| Compound | Space group | Method | Modulus of rigidity (G) [GPa] | Elastic modulus [GPa] |
|---|---|---|---|---|
| Li4NiGa2 | R-3m | r²SCAN | 32 | 78 |
| CsBaHfNbO6 | F-43m | r²SCAN | 96 | 242 |
| Y2Au3Al5 | Ibam | r²SCAN | 46 | 120 |
| BaLa4Si3O13 | P2_1/m | r²SCAN | 48 | 126 |
| CmMnCo2Sn2 | P-3m1 | r²SCAN | 43 | 112 |
| CoWTe4 | P2_1/m | r2SCAN+rVV10 | 22 | 57 |
| MgGa2GeSb4 | I-4 | r2SCAN+rVV10 | 25 | 65 |
| Sr2LaBiAlO4 | P4/nmm | r²SCAN | 48 | 120 |